formula; symmetry; case; method; remark; substitutional energy [eV]
LaNiO6At; P312; Zr substituting for La, 1 in 6; HSE; doubtful: it includes the strain energy of another functional's geometry; -0.21
Sc3RuGa3Ge2; No. 157; W atom occupying a Sc lattice site, 1 out of 9; r2SCAN+SOC; -; 3.74
1T-NbS2; -; Ni atom occupying a Nb lattice site, 1 out of 9; r2SCAN+rVV10; -; 3.00
Ni3In; P63/mmc; Si substituting for In, 1 in 6; PET-OMat-S (machine-learned potential); -; -1.01
Mg4LaY; No. 216; Ag atom occupying a Mg lattice site, 1 out of 32; PET-MAD-S 1.6 (machine-learned potential); -; -0.18
Sc2PbZrO6; No. 31; S atom occupying an O lattice site (site 1 of 4), 1 out of 24; vdW-DF-C09; doubtful: it includes the strain energy of another functional's geometry; 3.63
Ba2LaTaO6; No. 12; Sc atom occupying a Ta lattice site, 1 out of 4; MS1; doubtful: it includes the strain energy of another functional's geometry; 3.98
SbFeO2F2; No. 15; Ti atom occupying a Sb lattice site, 1 out of 6; r²SCAN; -; -3.60
Ga5Al3N7P; P3m1; In substituting for Ga (site 3 of 5), 1 in 15; SOGGA; -; 1.37
Ba2Pd4InSn3; No. 21; Zn atom occupying a Pd lattice site (site 2 of 3), 1 out of 12; PET-MAD-S 1.6 (machine-learned potential); -; 0.79
In3Ga2P4As; No. 8; Sn atom occupying a Ga lattice site (site 2 of 2), 1 out of 6; GGA-PBEsol; doubtful; 1.08
RuO2; P42/mnm; C substituting for O, 1 in 16; GGA-PBEsol; -; 4.00
Nb3WAl2C2; No. 156; Si atom occupying a C lattice site (next to 6 Nb), 1 out of 8; GGA-PBEsol; -; 3.49
Y4SnPTe2; No. 10; Se atom occupying a Te lattice site (site 1 of 2), 1 out of 8; r²SCAN; -; -0.52
CdGeTeO6; No. 149; N atom occupying an O lattice site, 1 out of 18; HSE; doubtful: it includes the strain energy of another functional's geometry; 4.55
LaScNiS3; No. 11; Se atom occupying a S lattice site (4-fold site), 1 out of 12; r2SCAN+rVV10; -; 0.54
HfSeTe; No. 8; I atom occupying a Te lattice site (site 4 of 5), 1 out of 10; PET-MAD-S 1.6 (machine-learned potential); doubtful: it includes the strain energy of another functional's geometry; -0.38
LaCu2Bi2S2O4; No. 12; I atom occupying a S lattice site, 1 out of 8; HSE06+D3(BJ); -; -0.85
Sc2TiO5; No. 36; Ca atom occupying a Sc lattice site (site 1 of 2), 1 out of 12; r2SCAN+rVV10; -; 4.52
Zr2Sn3S10; No. 164; Al atom occupying a Sn lattice site (site 2 of 2), 1 out of 9; rVV10; -; -0.62
InAl5P4Sb2; No. 1; As atom occupying a P lattice site (site 2 of 4), 1 out of 12; PET-MAD-S 1.6 (machine-learned potential); -; 0.10
TaAs; No. 109; Cu atom occupying a Ta lattice site, 1 out of 18; SevenNet-l3i5 (machine-learned potential); -; 1.94
La12InSn3; No. 123; As atom occupying a Sn lattice site (site 1 of 2), 1 out of 6; PET-MAD-S 1.6 (machine-learned potential); -; -0.15
wurtz-stannite Ag2CdSiS4; -; Hg atom occupying a Cd lattice site, 1 out of 4; HSE; -; 1.09
CsCl-type RhIn; No. 221; Hf atom occupying a Rh lattice site, 1 out of 16; r²SCAN; -; 1.46
Hf2WTiO8; No. 6; Nb atom occupying a Hf lattice site (site 1 of 2), 1 out of 4; N12; doubtful: it includes the strain energy of another functional's geometry; 2.99
SnGe9; No. 119; Bi atom occupying a Sn lattice site, 1 out of 5; BLYP; doubtful: it includes the strain energy of another functional's geometry; 0.53
NaLaTl2I6; R3; Cd substituting for Na, 1 in 4; r2SCAN+rVV10; doubtful: a missing or small moment may come from starting with too little spin, or none; 2.91
LaFI2; -; Y atom occupying a La lattice site in a sheet, 1 out of 9; GGA-PBEsol; -; 0.57
RbNaMg2P2; No. 99; Cs atom occupying a Rb lattice site, 1 out of 8; HSE; doubtful: it includes the strain energy of another functional's geometry; 0.09
BaMgAg; No. 62; Li atom occupying a Mg lattice site, 1 out of 8; GGA-PBEsol; -; 0.14
Mo2V2S3Se5; No. 6; Bi atom occupying a vanadium lattice site (site 2 of 2), 1 out of 4; BEEF-vdW; doubtful: it includes the strain energy of another functional's geometry; 4.56